{"compound": "OH-bearing a-Al₂O₃ + 0.9 HCl(ads)/nm² in a rearranged geometry", "system": "removal of one surface atom as H2O(g), 1.11 nm² cell", "method": "RPBE//r²SCAN+rVV10", "remark": "not checked against measurements; a rebuilt layer, which a real surface needn't reach; an upper bound; one patch of a glass that a learned potential made", "minimum removal energy over the sites sampled, any ligands coming from the surface [eV]": 0.57}
{"compound": "initially bare Au(111), after adsorbing 1.1 F per nm²", "system": "removal of one surface atom as AuF(g), 0.87 nm² cell", "method": "RPBE//r²SCAN+rVV10", "remark": "not checked against measurements; an upper bound", "minimum removal energy over the sites sampled, any ligands coming from the surface [eV]": 2.34}